DFT results

## monoclinic C$_{16}$H$_{14}$Ag$_4$I$_5$N in Pc
r2SCAN+rVV10 results
electron band mass: 8.40 m0

## rhombohedral KTlPb$_2$Cl$_6$ in R3
r2SCAN+rVV10 results
electron band mass: 1.90 m0

## trigonal PbPtTeO$_6$ in P$\bar{3}$1c
r²SCAN results
electron band mass: 1.60 m0

## monoclinic Ca$_2$BiFeO$_6$ in C2/m
r2SCAN+U results
electron band mass: 0.75 m0